Calculations on the wurtzite-derived Zn2PN3 (100) surface (terminated by Zn over N, from the bulk band edges) with r²SCAN yield a conduction band minimum below the vacuum level of 2.26 eV.

With r²SCAN, we obtain for the ZnSnAsP (011) surface (I212121) (terminated by a half layer of As over Zn, from the bulk band edges) a conduction band minimum below the vacuum level of 3.92 eV.

With HSE06, we obtain for the C12H12Cl4Cu2N6 (001) surface (C2/c) (terminated by H over CH, H (out of CuH), C (out of C2H), C, Cl, N, C, CH (out of C2H), Cu (out of CuH), C and NH2Cl, from the bulk band edges) a conduction band minimum below the vacuum level of 3.03 eV.

Calculations on the (001) surface of CuGaSnS4 (I-4) (ending in half a plane of Ga over 2 S, from the bulk band edges) with HSE06 yield a conduction band minimum below the vacuum level of 4.95 eV.

With r²SCAN, we obtain for the TlAgS (001) surface (Pnma) (terminated by Ag over S, from the bulk band edges) a conduction band minimum below the vacuum level of 3.27 eV.

Calculations on the (310) facet of Y2VO4(PO4) (I-4m2) (terminated by O (out of YVO2) over O, O, YP and O, from the bulk band edges) with r²SCAN yield a conduction band minimum below the vacuum level of 4.43 eV.

Calculations on the CaP7 (10-2) surface (P21/c) (terminated by CaP over 2 P, from the bulk band edges) with r²SCAN yield a conduction band minimum below the vacuum level of 3.28 eV.

With r2SCAN+rVV10, we obtain for the K2NaAlP2 (101) surface (Ibam) (terminated by P over K2NaAl, from the bulk band edges) a conduction band minimum below the vacuum level of 1.36 eV.